Computed values

HSE06 predicts that tetragonal In<sub>2</sub>Ag<sub>2</sub>Au (space group I4mm) has an enthalpy of formation of -0.1 eV/atom.

SCAN predicts that tetragonal Al<sub>2</sub>NiCr (space group P4/mmm) (remark: doubtful: it includes the strain energy of another functional's geometry) has an enthalpy of formation of -0.5 eV/atom.

SOGGA predicts that tetragonal Pd<sub>15</sub>CoMn<sub>4</sub> (space group P4/mmm) (remark: doubtful: it includes the strain energy of another functional's geometry) has an enthalpy of formation of -0.1 eV/atom.

PET-OMat-S (machine-learned potential) gives tetragonal Al<sub>2</sub>Ir<sub>4</sub>WMo (space group P4/mmm) an enthalpy of formation of -0.6 eV/atom.

rev-vdW-DF2 predicts that TaPt4S6Se4 (space group P3m1) has an enthalpy of formation of -0.5 eV/atom.

vdW-DF2 gives orthorhombic AlFe<sub>2</sub>Ge (space group Fmm2) (remark: doubtful: it includes the strain energy of another functional's geometry) an enthalpy of formation of 0.0 eV/atom.

HSE06 gives orthorhombic CdZn<sub>2</sub>Co<sub>6</sub>Si<sub>3</sub> (space group Cmmm) (remark: doubtful: it includes the strain energy of another functional's geometry) an enthalpy of formation of 0.0 eV/atom.

PBEsol predicts that SnPTe3 (space group P21/m) has an enthalpy of formation of 0.0 eV/atom.

PBEsol gives Cu4In2Sn (space group R-3m) an enthalpy of formation of 0.2 eV/atom.

vdW-DF2 predicts that orthorhombic IrPt<sub>5</sub>Ge<sub>3</sub> (space group Amm2) (remark: doubtful: it includes the strain energy of another functional's geometry) has an enthalpy of formation of 0.0 eV/atom.

r2SCAN gives hexagonal Ag<sub>3</sub>Pt (space group P6<sub>3</sub>/mmc) (relaxed from Cmcm) an enthalpy of formation of 0.1 eV/atom.

PBEsol+D3 gives CdZn3S2Se2 (space group Cmm2) (remark: doubtful: it includes the strain energy of another functional's geometry) an enthalpy of formation of -0.7 eV/atom.

MS1 gives tetragonal cadmium silicon phosphide (CdSiP<sub>2</sub>) (space group I-42d) an enthalpy of formation of -0.2 eV/atom. In the lab, CdSiP2 (I-42d) shows a formation enthalpy of -108.8 kJ/mol, or -0.2819 eV/atom.

PET-MAD-S 1.6 (machine-learned potential) predicts that rhombohedral Mg<sub>3</sub>Zn<sub>4</sub>Se<sub>3</sub>Te<sub>4</sub> (space group R3m) has an enthalpy of formation of -0.9 eV/atom.

PBEsol predicts that Ni4S (space group P-421c) has an enthalpy of formation of -0.2 eV/atom.

PBEsol predicts that tetragonal MnMg<sub>4</sub>Se<sub>4</sub>Te (space group I-4) has an enthalpy of formation of -0.9 eV/atom.

r2SCAN+D3(BJ)-ATM gives triclinic C<sub>10</sub>H<sub>12</sub>As<sub>2</sub>O<sub>4</sub> (space group P-1) an enthalpy of formation of -0.3 eV/atom.

HSE06 gives monoclinic Al<sub>2</sub>InMg<sub>2</sub> (space group P2/m) an enthalpy of formation of 0.0 eV/atom.

MACE-MPA-0 (machine-learned potential) gives Co4Ag (space group R-3m) an enthalpy of formation of 0.2 eV/atom.

RPA@r2SCAN gives ScTaN2O (space group P4mm) an enthalpy of formation of -1.8 eV/atom.

rSCAN predicts that Cd3GeTe4 (space group Pm-3m) has an enthalpy of formation of -0.3 eV/atom.

PBEsol gives monoclinic In<sub>4</sub>SiS<sub>3</sub> (space group P2/c) an enthalpy of formation of -0.3 eV/atom.

HSE06 gives hexagonal Mo<sub>2</sub>ScB<sub>6</sub> (space group P6/mmm) an enthalpy of formation of -0.6 eV/atom.

BEEF-vdW gives triclinic SnZrHf<sub>2</sub>S<sub>8</sub> (space group P1) (remark: doubtful: it includes the strain energy of another functional's geometry) an enthalpy of formation of -1.3 eV/atom.

HSE06 predicts that Mo2Co3Pt2Ni (space group I-4m2) (remark: doubtful: it includes the strain energy of another functional's geometry) has an enthalpy of formation of 0.0 eV/atom.

MACE-MPA-0 (machine-learned potential) predicts that rhombohedral cadmium metasilicate (CdSiO<sub>3</sub>) (space group R-3c) has an enthalpy of formation of -2.0 eV/atom. Measurements on CdSiO3 (monoclinic, P21/c) find a formation enthalpy of -1189 kJ/mol (298 K).

MACE-MPA-0 (machine-learned potential) predicts that Co5Si (space group Cmmm) has an enthalpy of formation of -0.2 eV/atom.

HSE06 predicts that monoclinic MoMnSe<sub>3</sub>Te (space group Pm) (remark: doubtful: it includes the strain energy of another functional's geometry) has an enthalpy of formation of -0.3 eV/atom.

PBEsol predicts that tetragonal Li<sub>2</sub>CP<sub>2</sub> (space group I4/mmm) has an enthalpy of formation of 0.0 eV/atom.

HSE06 gives orthorhombic Mo<sub>4</sub>TaZr (space group Cmmm) (remark: doubtful: it includes the strain energy of another functional's geometry) an enthalpy of formation of -0.1 eV/atom.

r2SCAN gives orthorhombic SnNi<sub>3</sub>Y<sub>3</sub> (space group Cmcm) an enthalpy of formation of -0.5 eV/atom.

r2SCAN predicts that orthorhombic AlCu<sub>5</sub>AgRh (space group Pmm2) has an enthalpy of formation of 0.0 eV/atom.